Computed values

| formula | space group | case | theory | remark | result |
|---|---|---|---|---|---|
| CHCHCHCCH adsorbate on NiAl(100), Al-terminated | - | - | rev-vdW-DF2 | this method missed its lab check | formation energy ΔEf with respect to gaseous CH4 and H2 4.28 eV |
| 4H-SiC | - | S_{C}–S_{C} center, 4H polytype, charge 0, Cs symmetry, atom: the defect's S, with 4 Si as neighbours | HSE06 at r²SCAN's lattice | - | highest single-atom vibrational wavenumber with all other atoms frozen 409 cm⁻¹ |
| second transition state in the aqueous cleavage of the Si-O bond of Si(CH3)(OH)2-OSiH3 (a cluster model of a low-k organosilicate) by F⁻ | - | 6 further explicit waters, etchant at 1 mol/L, associative path; at this point: Si-O breaks | ωB97M-V/SMD//B3LYP-D4 | - | Wiberg bond index (WBI) for the Si-O bond to the departing group 0.23; q_IAO(central Si) 1.83 e; IAO partial charge of the leaving oxygen atom -1.04 e |
| β-Ga2O3 | C2/m | Hf on Ga's site next to a vacancy of O, on the Ga site with 6 O neighbours at a mean 2.00 Å and the O site with 4 Ga neighbours at a mean 2.01 Å, net spin 1 μB at charge +2 and 0 μB at charge +1, in a metastable form at charge +2 and +1 | HISS | one charge is never the lowest (negative U); the pair isn't bound at some charges; this method missed its lab check | (2+/+) level relative to the valence band maximum 2.99 eV; (2+/+) level's depth below the conduction band minimum 2.40 eV |
| reaction Ir(EtCp)(cod)* + O* → Ir(cyclo[CCH2CH2CHCHCH2CH2CH])(EtCp)* + OH* on Ir(211) precovered with 7.7 O per nm² | - | 1.82 nm² cell, cod: 1,5-cyclooctadiene | optB88-vdW//rev-vdW-DF2 | the same calculation in rev-vdW-DF2 missed its lab check on clean surfaces' barriers | ETS − EIS, with the reactants adsorbed separately as the initial state 1.56 eV |
| intermediate along the protonolysis pathway Ta(OH)2I3(g) + H2O(g) → Ta(OH)3I2(g) + HI(g) | - | total spin 0, its only reacting bonds being the reactant-side H-O and the product-side Ta-O | PW6B95-D3(BJ)//ωB97X-D3(BJ) | not checked against measurements | relative enthalpy at 298 K (vs. separated reactants) -11.4 kJ mol⁻¹ |
| elimination of the cyclopentadienyl ligand from surface-bound Al(CH3CH(CH2)CH3)2(cyclopentadienyl), leaving Al(CH3CH(CH2)CH3)2* and cyclopentadienyl* on the Al-terminated (10-11) face of Ni2Al3 | - | - | harmonic transition-state theory on optB88-vdW//rev-vdW-DF2 | the same calculation in rev-vdW-DF2 missed its lab check on barriers; an adsorbate's ring lies on the surface, and has nearly left its metal | log10(kf/s⁻¹) at 200 °C 9.9; log10(kf/s⁻¹) at 300 °C 10.4; log10(kf/s⁻¹) at 400 °C 10.8 |
| HCOOH + Br → HCOO + HBr reaction with all species adsorbed on Mo(111) | - | - | harmonic transition-state theory on rev-vdW-DF2 | this method missed its lab check on barriers; the path's real top is probably higher; only an estimate, as no saddle converged | lg(kf/s⁻¹) at 200 °C, site-normalised, unit coverages -1.4; lg(kf/s⁻¹) at 300 °C, site-normalised, unit coverages 1.3; lg(kf/s⁻¹) at 400 °C, site-normalised, unit coverages 3.1; log10 of the reverse reaction rate per site in s⁻¹ at unit coverages and 300 °C 12.6 |
| initially bare monoclinic WO3(001), after adsorbing 0.9 HCl per nm² | - | reaction HCl(g) → HCl(surface, split or whole), 1.08 nm² cell | RPBE//r²SCAN+rVV10 | not checked against measurements | mean reaction energy between zero coverage and this coverage 0.26 eV |
| hydroxylated bixbyite In2O3 (111) surface at a bridging-OH density of 3.4 nm⁻² | - | etch step *In + *OH + HF(g) + NH3(g) → *In-F + H2O(g) + NH3(g) (HF turning OH into H2O, with NH3 as the proton's relay), simulation box with 1.78 nm² in-plane area | r²SCAN+rVV10 | not checked against measurements; a better way to the gas may need less; a higher saddle may lie on the way; includes a rearrangement after desorption; the barrier may be largely the molecule's release from another site; the saddle covers only a later part of the step | overall Ea (max. rise from any state to a later one, incl. desorption) 2.04 eV |
| zinc-blende ZnSe | - | As_{Se}, total magnetic moment 1 μB for q = 0 and 0 μB for q = -1 | DD-r²SCAN | such values missed their lab check | reorganization energy in charge state 0, from the optimized geometry of charge state -1 0.31 eV; Huang–Rhys factor for lattice relaxation after the charge-state change -1 → 0, evaluated in charge state 0 18; 1D effective phonon energy ħΩ, charge 0, 0/-1 CCD 16 meV; reorganization energy in charge state -1, from the optimized geometry of charge state 0 0.49 eV; Huang–Rhys factor for lattice relaxation after the charge-state change 0 → -1, evaluated in charge state -1 21; 1D effective phonon energy ħΩ, charge -1, 0/-1 CCD 23 meV |
| theta-Al2O3 | C2/m, #12 | Ga_{Al}–Mg_{Al} center, charge 0, spin 1/2, on the Al site with 4 O at a mean 1.77 Å and the Al site with 6 O at a mean 1.93 Å, about C1 symmetry, nucleus: Al with 6 O at 1.87 to 1.97 Å, 1.97 Å from the atom with the most spin | DD-PBE0 on HSE06 geometries | HSE06, which gave the structure, may spread the hole too far; the isotropic part lacks core polarization | ²⁷Al isotropic hyperfine coupling constant -15.2 MHz; ²⁷Al anisotropic hyperfine constant b (A∥ = a + 2b) 1.16 MHz |
| NH2-covered Al/Cu-terminated η2-CuAl(001) surface (axes b < c < a) | - | slab area 1.23 × 10⁻¹⁴ cm² per cell | r²SCAN+rVV10//rev-vdW-DF2 | not checked against measurements; at best metastable in rev-vdW-DF2; may be far too high, as forms that rebuild the surface were set aside | mean formation energy per adsorbate at 12.2 per nm², against NH3(g) and H2(g) -0.49 eV |
| the reaction HI* → H* + I* on Rh(111) precovered with 3.0 PF3 per nm² | - | 1.01 nm² cell | rev-vdW-DF2 | this method missed its lab check on clean surfaces' barriers; any barrier to entering the layer is left out; the saddle is mainly another motion than the bond's breaking | saddle-point energy with respect to the gaseous reactant -0.84 eV |
| gas-phase dissociative electron attachment e⁻ + YH(NMe2)2 → Y(NMe2)2⁻ + H | - | - | CCSD(T)//ωB97X-D3(BJ) | not checked against measurements | minimum energy thermochemically required for the reaction at 0 K 2.13 eV |
| OH-functionalized amorphous SiO2 at 4.1 OH/nm² | - | etch step (*O)SiF3 + Cl2(g) → *OCl + SiClF3(g) (Cl2 breaking the last Si-O back bond; once the site has reacted with 1 HF), Si site, reactant r(Si-F) = 1.56, 1.57, 1.58 Å and r(Si-O) = 1.59 Å, rupture of the 1.59 Å bond, A_cell = 1.45 nm² | transition-state theory on RPBE//r²SCAN+rVV10 | r2SCAN+rVV10 missed its lab check on barriers; a lower path may exist; one patch of a glass that a learned potential made; one site of one small amorphous model; the surface is metastable, as it has a lower form | decadic logarithm of the barrier-crossing frequency per vacant site in s⁻¹ from the gas at 1 Torr and 25 °C -62.9; decadic logarithm of the barrier-crossing frequency per vacant site in s⁻¹ from the gas at 1 Torr and 250 °C -35.1; decadic logarithm of the barrier-crossing frequency per vacant site in s⁻¹ from the gas at 1 Torr and 600 °C -20.2 |
| zinc-blende GaAs | - | Ga_{As}–Mg_{Ga} center, ground-state structure at each charge state q | r2SCAN meta-GGA | - | lowest eigenvalue of the elastic dipole tensor in charge state 0 (positive for lattice expansion) -0.5 eV; middle principal value of the elastic dipole tensor Pij at q = 0 (positive = expands the crystal) 5.5 eV; P1 in the 0 charge state (elastic dipole principal values ordered P1 ≥ P2 ≥ P3, positive for dilatation of the crystal) 10.7 eV |
| reaction Ti(N(CH3)2)2Cl2* → Ti(N(CH3)2)2Cl* + Cl* on Al-terminated Al3Ti(110) precovered with 5.0 C2H5 per nm² | - | slab area 1.4 × 10⁻¹⁴ cm² per cell | rev-vdW-DF2 | this method missed its lab check on clean surfaces' barriers; only an estimate, as no saddle converged | reaction barrier measured from the adsorbed reactant 0.94 eV; saddle-point energy with respect to the gaseous reactant 0.42 eV |
| isolated Mn adatom on Ti(0001) | - | - | transition-state theory on PBEsol | the same calculation in r2SCAN+rVV10 missed its lab check on barriers; a lower route may have been missed; the program warned about an electronic state; functionals disagree on its spin; only a scale, as the barrier is under 3 kT | hopping rate per path in the easiest direction at 400 °C 5.1e+11 s⁻¹ |
| ordered Hf0.5Zr0.5O2 | Pc, #7 | F_{O}–H_{i} center, at an O site coordinated by 1 Hf and 2 Zr (mean distance 2.11 Å), magnetic moment 1 μB in charge state -1 and 0 μB in charge state -2 | HISS | one charge is never the lowest (negative U); from an extrapolated curve; such values missed their lab check | reorganization energy in charge state -2, from the optimized geometry of charge state -1 2.40 eV |
| added La atom in a-GeO2 | - | charge q = +3, EF − E_VBM = Eg/2, mean of the per-cell minimum-energy sites | r2SCAN meta-GGA | not checked against measurements; a learned potential made the glass | formation energy in the La-rich limit (bulk La reference) -5.59 eV; solution energy relative to an isolated La atom -9.52 eV |
| amorphous Hf2Si2O5N2 | - | one H2O molecule, at one cell's bottleneck, centred 1.69 Å from the nearest atom of the undisturbed glass, closest contact H to O 1.40 Å | PBE0-D3(BJ) on r²SCAN+rVV10 geometries | not checked against measurements; a learned potential made the glass; bonds of the glass change; for the intact gas, which may also react with the glass; the gas reacts beyond the saddle; a lower path may be missing | overall permeation barrier along the optimal minimum-energy path (MEP) through the glass, referenced to the isolated gas species 2.88 eV; diffusion energy barrier ΔE_diff (top of the easiest pathway through the glass, with the lowest-energy site as zero) 4.55 eV |
| a-InZnO (In:Zn = 5:1) | - | O atom (of a hydroxyl; neighbours In at 2.05 Å (which has 4 O), In at 2.18 Å (6 O); H at 0.978 Å; 0.98 Å from the defect) at interstitial H (charge -1; as a hydroxyl; nearest metals In at 2.7 Å, In at 2.7 Å, In at 2.9 Å, In at 3.3 Å and In at 3.3 Å) | HSE06 on r²SCAN geometries | such values missed their lab check; a learned potential made the glass; metals trap two of the electrons, and in HSE06 such forms are almost never as stable as charge +1; includes a lasting rearrangement of the glass; the sign means little, as η is near 1 | ¹⁷O quadrupolar coupling constant C_Q 6.99 MHz; asymmetry parameter η of the electric field gradient tensor 0.97 |
| ordered In0.5Al0.5P | P-4m2, #115 | Rh_{In} | r²SCAN with HSE06 band edges | a charge may not be stable | maximum stable charge state 2 e |